Simulation summary

With HSE12, we obtain for the (001) face of Ag₆Pt₅ (space group C2/m) (film thickness 13.3 Å) an E_vac − EF of 4.71 eV.

Calculations on the (100) face of Rh₃Zr₃Hf₂ (space group Immm) (film thickness 8.5 Å) with MGGAC yield an E_vac − EF of 3.83 eV.